formula & symmetry & system & method & remark & result & measured \\
\hline
Ag₄Ge₂S₄TeSe & Cm, No. 8 & -2% biaxial strain parallel to (001) & DFT-PBEsol & doubtful: the gap is so narrow that the bands may be inverted & average electron effective mass 0.08 m_0 & - \\
FeAu₈ & I4/mmm, No. 139 & - & DFT-PBEsol & - & total magnetic moment per atom 0.34 μB per atom & - \\
MgCd2Te3 & C2 & +4.5% shear strain between [100] and [010] & TASK & - & calculated lowest direct bandgap 2.094 eV & - \\
LuAg₅ & C2/m, No. 12 & - & DFT-PBEsol & - & lowest zone-center optical phonon frequency (negative if imaginary) 72.54 cm-1 & - \\
ordered CaI₁.₅Br₀.₅ & P3̄m1, No. 164 & - & optB88-vdW & - & atomic volume 35.2 Å³ per atom & - \\
Sb₄GaAs₅ & I4̄, No. 82 & - & DFT (LDA) & - & density of states within about 0.2 eV of the Fermi energy 0.073 states/eV per atom & - \\
arsenic monosulfide (AsS) & P6₃/mmc, No. 194 & - & MACE-MPA-0 (machine-learned potential) & doubtful: it includes the strain energy of another functional's geometry & total energy with respect to the C2/c structure 418.8 meV atom⁻¹ & - \\
Mg₂ScWO₆ & R3, No. 146 & R3 chemical order, 12% hetero-pairs & revTPSS & doubtful: it includes the strain energy of another functional's geometry & energy difference ΔE with respect to the R3 arrangement having 100% dissimilar-atom pairs 162.2 meV atom⁻¹ & - \\
L12 PtCo₃ & - & -2.4% biaxial strain parallel to (110) & DFT-PBEsol & doubtful & MAE (positive for easy axis) 0.129 meV atom⁻¹; K_u 1.815 MJ/m³ & unstrained PtCo3 (phase not stated): magnetic anisotropy constant 2 MJ/m³ (chemically ordered) \\
VRuCoGa & F4̄3m, No. 216 & - & DFT-r2SCAN & - & crystallographic density D_x 9.182 g/cc; mean nearest-neighbour distance 2.545 Å; lattice constant a 5.877 Å; average Ru-site bond length (8 nearest neighbors) 2.545 Å & - \\
Sr₄Bi₂Se & I4/mmm, No. 139 & - & DFT-PBEsol & - & crystallographic density D_x 5.183 g/cc; mean nearest-neighbour distance 3.027 Å; lattice constant a 5.591 Å; lattice parameter c 17.37 Å; average Se-site bond length (5 nearest neighbors) 2.859 Å & - \\
vanadium(III) chloride (VCl₃) & - & nanosheet & DFT-PBEsol & - & WF 5.73 eV & - \\